ZrHfSiO6 [P2] (+4.5% uniaxial strain along [010]) was studied in DFT (LDA) (remark: doubtful), where its hole eff. mass (directional harmonic avg.) equals 2.286 m0.

Within DFT (PBEsol), orthorhombic NaAgH₂O₂ [P2₁2₁2] (uniaxially strained by +3% along [100], zero transverse strain) (remark: doubtful: the k-points may have missed a band edge, or a crossing of bands) is found to have a hole eff. mass (directional harmonic avg.) of 1.462 m0.

Within DFT (LDA), trigonal ZrSnS₂Se₂ [P3m1] (remark: doubtful: the gap is so narrow that the bands may be inverted) is found to have a hole eff. mass (directional harmonic avg.) of 0.564 m0.

Within GLLB-SC, monoclinic CdHg₂Zn₅Te₈ [Pm] is found to have a hole eff. mass (directional harmonic avg.) of 0.194 m0.